compound & symmetry & case & method & remark & result \\
\hline
(100)-oriented CsTl$_{2}$NbTe$_{4}$ surface & I$\bar{4}$2m & film thickness 20.5 Å & GGA-PBEsol & - & electron affinity 3.99 eV \\
BaB2VO6 & R-3 & - & PBEsol+DMFT & - & largest lasting moment of a d shell in the paramagnet 0.992 μB; largest instantaneous moment of a d shell 1.528 μB \\
La$_{3}$Pt$_{4}$Ge$_{4}$ & Immm & neutral $\mathrm{Vac_{Ge}}$ (3-fold site), 33-site supercell & r²SCAN & - & mean outward shift of the defect site's first shell of neighbours 0.011 Å; largest shift of a host atom 0.132 Å \\
Na$_{4}$BaAs$_{2}$ & R$\bar{3}$m & - & r²SCAN & - & lattice constant a 4.996 Å; lattice constant c 26.20 Å \\
(100)-oriented NaLiZnO$_{2}$ surface & C2/m & film thickness 21.1 Å & LDA & - & electron affinity 2.55 eV \\
(110)-oriented Lu$_{4}$Hf$_{3}$O$_{12}$ surface & P$\bar{1}$ & film thickness 7.8 Å & r²SCAN & - & surface energy 1.39 J/m2 \\
Tl$_{2}$HgBr$_{4}$ & C2/m & - & HSE & - & lattice constant a 15.05 Å; lattice constant b 4.642 Å; lattice constant c 8.506 Å; density 5.890 g/cm³; mean distance to the nearest neighbour 2.880 Å; β of the conventional cell 118.2 ° \\
HfSb2 & Pnnm & (010) surface, 3.7 Å film & rev-vdW-DF2 & - & density of states within about 0.2 eV of the Fermi level 0.849 states/eV per atom \\
(100)-oriented MgInAl surface & P4/nmm & film thickness 9.3 Å & GGA-PBEsol & doubtful & density of states within about 0.2 eV of the Fermi level 0.456 states/eV per atom \\
Sc2Ga4AlInO12 & C2 & - & HSE & doubtful: it includes the strain energy of another functional's geometry & energy of mixing from ScGa2AlO6 and ScGa2InO6 in the C2/c structure 17.52 meV/atom \\
HfTiNbTe$_{6}$ & Cm & - & rVV10 & - & formation energy -0.56 eV/atom \\
CaYAuGe & F-43m & - & PET-OMAD-S (machine-learned potential) & - & volume 22.4 Å³/atom \\
MnFeNi$_{6}$ & P4/mmm & - & SevenNet-l3i5 (machine-learned potential) & - & elastic constant C44 103.8 GPa; Poisson's ratio (Hill average) 0.317 \\
Hf$_{3}$Ta$_{2}$C$_{5}$ & C2/m & neutral $\mathrm{Vac_{C}}$ (site 2 of 3), relative to the pure elements, supercell of 30 atoms & GGA-PBEsol & - & formation energy 0.77 eV \\
(101)-oriented Hf$_{2}$Au$_{2}$In surface & P4$_{2}$/mnm & film thickness 10.2 Å & GGA-PBEsol & - & density of states within about 0.2 eV of the Fermi level 0.627 states/eV per atom \\
Ta$_{6}$WC$_{7}$ & P$\bar{1}$ & neutral $\mathrm{Vac_{C}}$ (site 2 of 4), relative to the pure elements, supercell of 42 atoms & optPBE-vdW & doubtful: it includes the strain energy of another functional's geometry & formation energy 0.62 eV \\
Ca$_{2}$BiF & P2$_{1}$/c & - & GGA-PBEsol & - & hole mass (harmonic mean over directions) 0.249 m_e; shear modulus (Hill average) 22.45 GPa; Young's modulus (Hill average) 57.14 GPa; Poisson's ratio (Hill average) 0.272; longitudinal speed of sound in a polycrystal 3.795 km/s \\
CuInSn & - & (101) slab, film thickness ~11 Å, {111}-oriented with respect to the parent cubic axes, Au in place of the outermost In & HSE & doubtful & work function 4.51 eV \\
K$_{2}$NaInBr$_{4}$ & P2/m & $\mathrm{Pb_{In}}$, substituted fraction x = 1/4 & GGA-PBEsol & - & substitution energy 1.18 eV \\
Sr2PdGa10 & I4/mmm & (101) surface, 4.3 Å film & vdW-DF2 & - & work function 3.72 eV \\
(100)-oriented Sc$_{2}$AgGa$_{2}$ surface & P4/mbm & film thickness 13.4 Å & vdW-DF3-opt2 & - & work function 3.89 eV \\
ordered GaSe$_{0.375}$S$_{0.625}$ & P1 & neutral $\mathrm{Vac_{Ga}}$ (site 2 of 8), 32-site supercell & LDA & - & calculated gap between filled and empty levels 0.000 eV \\
rock-salt InN & Fm-3m & F substituting for N, 25% F & HSE & - & calculated gap between filled and empty levels 0.000 eV \\
LaCu7O12 & Im-3 & - & HISS & - & density of states within about 0.4 eV of the Fermi level 0.233 states/eV per atom \\
GeSi$_{5}$C$_{6}$ & Cm & $\mathrm{Al_{Si}}$ (site 4 of 5), 6.67% Al-doped & GFN1-xTB (tight binding) & - & density of states within about 0.4 eV of the Fermi level 0.080 states/eV per atom \\
ZrPdIn$_{2}$ & - & (001) slab, thickness t ≈ 10 Å (ordered-cell indices), Al substitution at the outermost In sites & r²SCAN & - & work function 4.17 eV \\
MoVS$_{3}$Te & P$\bar{6}$m2 & - & LDA & - & density of states within about 0.4 eV of the Fermi level 0.468 states/eV per atom; spin polarisation near the Fermi level -9.21 %; largest spin moment on one atom 0.542 μB \\
Ta$_{3}$V & Fm$\bar{3}$m & - & MVS & - & density of states within about 0.2 eV of the Fermi level 1.387 states/eV per atom; mean Fermi velocity 4.693 10⁵ m/s \\
(001)-oriented ordered CdS$_{0.5}$Se$_{0.5}$ surface & Pmmn & film thickness 7.8 Å & r²SCAN & - & ionization potential 5.20 eV \\
VIr$_{2}$Co & P4/mmm & $\mathrm{Nb_{V}}$, substituted fraction x = 1/8 & GGA-PBEsol & - & substitution energy -0.10 eV \\
(010)-oriented ordered In$_{0.4}$Al$_{0.6}$Sb surface & Imm2 & film thickness 11.1 Å & r²SCAN+rVV10 & - & electron affinity 4.09 eV \\
(010)-oriented Y$_{2}$PtSi surface & Amm2 & film thickness 9.9 Å & LDA & - & work function 3.78 eV \\